Computed values

GaIn5P4As2 [#115], Mg dopant on an In site (MgIn) (next to 2 As and 2 P), site fraction 1/10 by rMS-RPBEl (remark: doubtful: it includes the strain energy of another functional's geometry) => substitutional energy 0.03 eV